Calculated properties

- all-amorphous HfO2-on-SiO2 stack, Hf atom (bonded to 5 O at 1.93 to 2.19 Å and 1 H at 2.32 Å; bonded to the added H; 1.4 Å into the amorphous HfO2 from the interface) at an O vacancy with added H (charge +1; at the interface) in a stack: r2SCAN ΔSCF on HSE06 geometries (remark: atoms' shifts narrowly missed their lab check; one small model of the interface; the frozen core made Hf's shifts 21% too large in test molecules) ΔEB(Hf 4f) relative to the same atom in the defect-free system 0.44 eV